Calculated properties

Compound	Symmetry	System	Theory	Substitution energy [eV]
TiCu₂Al	Fm3̄m	silver incorporated on the copper sublattice, 1 in 16	SevenNet-0 (machine-learned potential)	0.6